Calculated properties

Sc6P3Se2S (C2/m); DFT-r2SCAN; main component V_zz of the EFG tensor at Se 0.69 ×10²¹ V/m²; asymmetry parameter η of the Se EFG tensor 0.84; main component V_zz of the EFG tensor at S -0.44 ×10²¹ V/m²; asymmetry parameter η of the S EFG tensor 0.52; size of the S NMR quadrupolar coupling C_Q 0.744 MHz; highest ν_NQR(S) 0.388 MHz
NpBa2K3O6 (C2/m); r2SCAN+U; avg. Bader charge (K) 0.82 e; avg. Bader charge (Ba) 1.51 e; avg. Bader charge (Np) 2.59 e; avg. Bader charge (O) -1.34 e
Sc2MgZn8 (Immm); DFT-r2SCAN; absorption cross section per unit volume of a small sphere in water from 400 to 700 nm 14 μm²/μm³; absorption cross section per unit volume of a small sphere in water from 700 to 1350 nm 3.7 μm²/μm³
Ga8Ir3Tm3 (Immm); DFT-r2SCAN; CIE L* 76; CIE 1976 a* coordinate -1; yellowness (b*) 2; metric chroma C*_ab 3
CsYb3Se4 (P63/mmc); r2SCAN+rVV10; volume 28 Å³/atom
IrRuLa2B2N2 (P-4m2); DFT-r2SCAN; absorptive part ε_2 of the interband dielectric function averaged from 800 to 2500 nm 19
AlGa3Hf2 (Cmmm); DFT-r2SCAN (remark: metallic, and in good metals electrons carry most of the heat); B/G 1.60; longitudinal sound velocity 4.71 km/s; shear sound velocity 2.75 km/s; average speed of sound 3.05 km/s; Debye temp. 352 K; minimum phonon thermal conductivity 0.85 W/(m·K)
Pt3IrCa2Ge4 (P-4m2), 193Ir Mössbauer spectrum; DFT-r2SCAN; chemical isomer shift of Ir relative to iridium metal -0.68 mm/s
MoNb2Ta2Ti4 (P-1); DFT-r2SCAN; elastic constant C11 219 GPa; elastic constant C12 128 GPa; elastic constant C13 119 GPa; elastic constant C22 219 GPa; elastic constant C23 122 GPa; elastic constant C33 227 GPa
LaYbSe3 (Cmcm); r2SCAN+rVV10; unscreened plasma frequency 0.55 eV; root-mean-square Fermi velocity 1.23 ×10⁵ m/s; ρ_0λ product 272 ×10⁻¹⁶ Ω m²; smallest principal plasma frequency 0.45 eV; maximum plasma energy ħω_p 0.64 eV; product of bulk resistivity and mean free path (ρ_0λ) along the optimal axis 225 ×10⁻¹⁶ Ω m²
Pd12MnMg3 (P4/mmm); DFT-r2SCAN; shortest Mn–Pd distance 2.75 Å; nearest-neighbour spacing d(Pd–Pd) 2.75 Å; shortest Mg–Pd distance 2.77 Å
IrCuBaO6 (C2); DFT-r2SCAN; enthalpy of formation -1.2 eV per atom
V3Sc2Ge4 (Pnma); DFT-r2SCAN; shortest V–Ge distance 2.50 Å; nearest-neighbour spacing d(Ge–Ge) 2.55 Å; shortest Sc–Ge distance 2.69 Å
AlGaSr (P-6m2); DFT-r2SCAN; real part of the dielectric function at 633 nm -3.9; imaginary relative permittivity (2nk) at 633 nm 11
SnRbCsTeSe2 (C2/m); r2SCAN+rVV10; volume 41 Å³/atom
AlLa5Si2 (I4/mcm); DFT-r2SCAN; nearest-neighbour spacing d(Si–Si) 2.53 Å; shortest La–Si distance 3.17 Å; shortest La–Al distance 3.34 Å
Rh2PrP2 (P4/nmm); DFT-r2SCAN; DOS at the Fermi level 0.46 per eV per atom
Y2Ni3RuSi4 (P-4m2); DFT-r2SCAN; G-modulus 89.6 GPa; E 226 GPa; Poisson ratio (ν) 0.26; density 6.27 g cm⁻³; inverse volume compressibility 157 GPa; universal anisotropic index 0.10
WCaBa2N4 (Fddd); DFT-HSE06; calculated energy band gap 2.9 eV
Cs3Ag2PuCl9 (P-3m1); r2SCAN+U; enthalpy of formation -1.8 eV per atom
Ga3ZnRh4La2 (P-4m2); DFT-r2SCAN; real part of the dielectric function at 633 nm 1.1; imaginary relative permittivity (2nk) at 633 nm 21
Al4Pt4Th3 (Immm); DFT-r2SCAN; average volume of thorium atoms by Bader partitioning 21.4 Å3; average volume of platinum atoms by Bader partitioning 31.0 Å3; average volume of aluminum atoms by Bader partitioning 8.1 Å3
NpPb2Cl8 (C2/m); r2SCAN+rVV10; valence band effective density of states N_v at room temperature 3.7e+20 cm⁻³; separation of the two highest valence bands in the VBM spin channel 0.00 eV; absolute VBM↑–VBM↓ separation 0.69 eV
SrPd4In (F-43m); DFT-r2SCAN; volume 19 Å³/atom